{"formula": "(C2H6O)(Br2)", "sg": "C2/c", "xc": "r²SCAN+D4", "ΔHf [eV per atom]": -0.26}